Simulation summary

ThIrSb [P63mc] by DFT (r2SCAN) -> electrical resistivity at 300 K 79.0 micro-ohm cm
ZrSc3N4 [Pm-3m, #221] by DFT (r2SCAN) -> electrical resistivity at 300 K 11.8 micro-ohm cm
C15 Rh2La by DFT (r2SCAN) -> electrical resistivity at 300 K 27.7 micro-ohm cm
Ta2TiC2 [R-3m, #166] by DFT (PBEsol) -> electrical resistivity at 300 K 16.2 micro-ohm cm
NiSrAsH2 [P-6m2, #187] by DFT (PBEsol) -> electrical resistivity at 300 K 20.1 micro-ohm cm
Li2CuP2 [I-4m2] by DFT (r2SCAN) -> electrical resistivity at 300 K 12.4 micro-ohm cm
RhCa2H6 [Fm-3m, #225] by DFT (PBEsol) -> electrical resistivity at 300 K 15.6 micro-ohm cm
PdZr6Sb2 [P-62m, #189] by DFT (PBEsol) -> electrical resistivity at 300 K 46.7 micro-ohm cm
Be5NiCo2 [P4/mmm, #123] by DFT (PBEsol) -> electrical resistivity at 300 K 10.6 micro-ohm cm
BePd2Li [Fm-3m, #225] by DFT (r2SCAN) -> electrical resistivity at 300 K 4.4 micro-ohm cm
ScZrN2 [P4/mmm] by DFT (PBEsol) -> electrical resistivity at 300 K 9.8 micro-ohm cm
Al2Ga2Sr [I4/mmm, #139] by DFT (PBEsol) -> electrical resistivity at 300 K 21.7 micro-ohm cm
ThBiPo [P4/nmm] by DFT (PBEsol) -> electrical resistivity at 300 K 21.2 micro-ohm cm
Zr3MgN [Pm-3m, #221] by DFT (PBEsol) -> electrical resistivity at 300 K 27.8 micro-ohm cm
HoNiB4 [I4/mmm] by DFT (r2SCAN) -> electrical resistivity at 300 K 32.1 micro-ohm cm
SrGa2 [P6/mmm] by DFT (r2SCAN) -> electrical resistivity at 300 K 27.6 micro-ohm cm